First-principles data

- sodium copper phosphide NaCu₂P₂ (space group #139): isotropic Eliashberg theory in PBEsol superconducting T_c within the isotropic approximation to Eliashberg theory 0.0 K